{"compound": "monoclinic ordered Mg0.25Cd0.75Se", "space_group": "P2_1/m", "method": "DFT-PBEsol", "ΔHf [eV per atom]": -0.7}
{"compound": "monoclinic Ag3Ga2BiSe6", "space_group": "C2/m", "method": "DFT-PBEsol", "ΔHf [eV per atom]": -0.3}
{"compound": "cubic ScIr2In", "space_group": "Fm-3m", "method": "RPA@PBEsol", "remark": "doubtful: it includes the strain energy of another functional's geometry", "ΔHf [eV per atom]": -0.7}
{"compound": "BiSbS3", "space_group": "C2/m", "method": "rev-vdW-DF2", "ΔHf [eV per atom]": -0.4}
{"compound": "hexagonal KErS2", "space_group": "P6_3/mmc", "method": "DFT-r2SCAN", "remark": "doubtful: it includes the strain energy of another functional's geometry", "ΔHf [eV per atom]": -2.3}
{"compound": "BeNaAgSiSe4", "space_group": "C2", "method": "PET-OMat-S (machine-learned potential)", "ΔHf [eV per atom]": -0.6}
{"compound": "orthorhombic TaV3Au8", "space_group": "Immm", "method": "DFT-PBEsol", "remark": "doubtful", "ΔHf [eV per atom]": 0.0}
{"compound": "monoclinic ordered BaCd2Si1.5Ge0.5O7", "space_group": "Pm", "method": "MACE-MPA-0 (machine-learned potential)", "ΔHf [eV per atom]": -2.3}
{"compound": "orthorhombic Cs2SnBrCl3I2", "space_group": "Amm2", "method": "DFT (LDA)", "remark": "doubtful: it includes the strain energy of another functional's geometry", "ΔHf [eV per atom]": -1.6}
{"compound": "monoclinic Ga3Al2N3P2", "space_group": "Cm", "method": "optB88-vdW", "remark": "doubtful: it includes the strain energy of another functional's geometry", "ΔHf [eV per atom]": -0.7}
{"compound": "rhombohedral Ta3Nb4Co6", "space_group": "R-3m", "method": "optB86b-vdW", "remark": "doubtful: it includes the strain energy of another functional's geometry", "ΔHf [eV per atom]": -0.3}
{"compound": "tetragonal ordered GaAs0.2Sb0.8", "space_group": "I-4", "method": "DFT-r2SCAN", "ΔHf [eV per atom]": -0.3}
{"compound": "C18H12CuS12", "space_group": "P-1", "method": "SOGGA", "remark": "doubtful: it includes the strain energy of another functional's geometry", "ΔHf [eV per atom]": 0.1}
{"compound": "orthorhombic InB3PBi3", "space_group": "Pmm2", "method": "DFT-PBEsol", "ΔHf [eV per atom]": 0.6}
{"compound": "rhombohedral La4NiAg2Ga", "space_group": "R-3m", "method": "SevenNet-l3i5 (machine-learned potential)", "ΔHf [eV per atom]": -0.3}
{"compound": "monoclinic Sn5Se6", "space_group": "C2/m", "method": "DFT-HSE06", "remark": "doubtful: it includes the strain energy of another functional's geometry", "ΔHf [eV per atom]": -0.4}
{"compound": "tetragonal Rh4AuMg3", "space_group": "I4_1/amd", "method": "PET-MAD-S 1.6 (machine-learned potential)", "ΔHf [eV per atom]": -0.3}
{"compound": "tetragonal Ag8Ni", "space_group": "I4/mmm", "method": "PET-OMat-S (machine-learned potential)", "ΔHf [eV per atom]": 0.1}
{"compound": "monoclinic C8H7SbS2", "space_group": "P2_1", "method": "r²SCAN+D3(BJ)", "ΔHf [eV per atom]": 0.1}
{"compound": "monoclinic ordered Mg0.5Zn0.5SiP2O8", "space_group": "C2/m", "method": "WC", "remark": "doubtful: it includes the strain energy of another functional's geometry", "ΔHf [eV per atom]": -2.3}
{"compound": "KH2PO3Se", "space_group": "Cm", "method": "MS2", "remark": "doubtful: it includes the strain energy of another functional's geometry", "ΔHf [eV per atom]": -1.4}
{"compound": "trigonal Ta2TiSiC4", "space_group": "P3m1", "system": "P3m1 ordering, 20% unlike pairs", "method": "MACE-MPA-0 (machine-learned potential)", "ΔHf [eV per atom]": -0.1}
{"compound": "monoclinic CuAlTe2", "space_group": "Pm", "method": "HSE06+D3(BJ)", "remark": "doubtful: it includes the strain energy of another functional's geometry", "ΔHf [eV per atom]": -0.3}
{"compound": "tetragonal UCuP2", "space_group": "I4/mmm", "method": "DFT (LDA)", "ΔHf [eV per atom]": -0.6}
{"compound": "orthorhombic BaMgCdGa2", "space_group": "F222", "method": "DFT-r2SCAN", "ΔHf [eV per atom]": -0.4}
{"compound": "tetragonal CdPd5AlGa", "space_group": "I4mm", "method": "DFT (LDA)", "remark": "doubtful: it includes the strain energy of another functional's geometry", "ΔHf [eV per atom]": -0.6}
{"compound": "cubic Pd3Mg7", "space_group": "Im-3m", "method": "MS2", "remark": "doubtful: it includes the strain energy of another functional's geometry", "ΔHf [eV per atom]": -0.4}
{"compound": "trigonal Au2SnBi", "space_group": "P3m1", "method": "DFT-PBEsol", "ΔHf [eV per atom]": -0.1}
{"compound": "rhombohedral CoNi4", "space_group": "R-3m", "method": "SevenNet-l3i5 (machine-learned potential)", "ΔHf [eV per atom]": 0.0}
{"compound": "TiWGe", "space_group": "P4/nmm", "method": "mBEEF", "ΔHf [eV per atom]": -0.3}
{"compound": "ScPtCuZn", "space_group": "F-43m", "method": "DFT (LDA)", "ΔHf [eV per atom]": -0.6}
{"compound": "orthorhombic Ru2In3Pb", "space_group": "Pmma", "method": "DFT-HSE06", "remark": "doubtful: it includes the strain energy of another functional's geometry", "ΔHf [eV per atom]": 0.0}